Computed values

Formula & Space group & System & Theory & Remark & Result \\
\hline
tetragonal InAl2BN4 & P-42m, No. 111 & under an applied pressure of 10 GPa & r²SCAN & without LO-TO splitting & highest zone-center phonon frequency 795 cm⁻¹ \\
monoclinic KRbSrCd2S4 & Cm, No. 8 & - & SG4 & - & mean electron effective mass 0.28 electron masses \\